Simulation summary

r2SCAN gives PbSbAsO6 (space group P312) a θD^el of 392.6 K.
r2SCAN gives InYSe2 (space group Cccm) a mean density of states in a window of roughly ±0.2 eV centred on EF of 0.297 states/eV per atom.